First-principles data

- LaCu₂ (0001) deposited on TaS₂ (0001): r²SCAN+rVV10 work of separation 2.54 J/m², shortest distance across 2.73 Å, contact potential -3.36 eV
- R-3m Ca2AsI(10-14) on P21/c La2SiO5(010): r²SCAN+rVV10 with HSE06 band edges valence offset (film less substrate) 3.00 eV, conduction offset (film less substrate) -1.14 eV